| compound | space group | theory | calculated direct gap E<sub>g</sub>^dir [eV] |
|---|---|---|---|
| rhombohedral Rb<sub>3</sub>Sb<sub>7</sub> | #160 | HSE | 1.13 |
| orthorhombic BeMgTe<sub>2</sub> | #33 | HSE | 3.27 |
| orthorhombic MnKH<sub>3</sub> | #63 | r²SCAN | 1.64 |
| orthorhombic Zn<sub>3</sub>Cs<sub>2</sub>Se<sub>4</sub> | #72 | GGA-PBE | 2.13 |